Computed values

r2SCAN meta-GGA run on Fe3Rh3Si2 (space group Pmmm) finished: crystal density = 8.77 g/cm^3, energy relative to competing phases = 119 meV per atom, E_coh per atom = 5.38 eV/atom, density of states at the Fermi energy = 0.42 per eV per atom
r2SCAN meta-GGA run on Ba6Mg7F26 (space group Immm) finished: crystal density = 4.64 g/cm^3, energy relative to competing phases = 1 meV per atom, E_coh per atom = 5.21 eV/atom
vdW-DF3-opt2 run on Y3C (space group P-3m1) finished: crystal density = 4.66 g/cm^3, density of states at the Fermi energy = 1.072 per eV per atom
r2SCAN meta-GGA run on defect chalcopyrite CdGa2S4 finished: crystal density = 3.95 g/cm^3, energy relative to competing phases = -30 meV per atom, E_coh per atom = 3.50 eV/atom; vs measured: density 4.03 g/cm³ (defect chalcopyrite)
r2SCAN meta-GGA run on HfFe4Al8 (space group I4/mmm) finished: crystal density = 5.64 g/cm^3, energy relative to competing phases = -38 meV per atom, E_coh per atom = 4.49 eV/atom, density of states at the Fermi energy = 0.41 per eV per atom
r2SCAN+U run on NaFe3O5 (space group Cmcm) finished: crystal density = 4.79 g/cm^3, energy relative to competing phases = 41 meV per atom
r2SCAN meta-GGA run on AlHf27N27 (space group F-43m), ISPIN = 1 finished: crystal density = 13.50 g/cm^3, E_coh per atom = 7.28 eV/atom, density of states at the Fermi energy = 0.281 per eV per atom
r2SCAN meta-GGA run on Zr4GaC3 (space group P6_3/mmc) finished: crystal density = 6.48 g/cm^3, energy relative to competing phases = -3 meV per atom, E_coh per atom = 7.00 eV/atom, density of states at the Fermi energy = 0.18 per eV per atom
r2SCAN meta-GGA run on CaBi (space group P6_3/mmc) finished: crystal density = 5.96 g/cm^3, E_coh per atom = 3.12 eV/atom, density of states at the Fermi energy = 0.259 per eV per atom
r2SCAN+rVV10 run on Ac3AlSe6 (space group Cmc2_1) finished: crystal density = 6.18 g/cm^3, energy relative to competing phases = 29 meV per atom, E_coh per atom = 5.19 eV/atom
r2SCAN+U run on Bi2MgMnO6 (space group R3) finished: crystal density = 8.24 g/cm^3, energy relative to competing phases = 11 meV per atom
r2SCAN+rVV10 run on Sn5Se4 (space group P2_1/c) finished: crystal density = 5.82 g/cm^3, energy relative to competing phases = 97 meV per atom, E_coh per atom = 3.45 eV/atom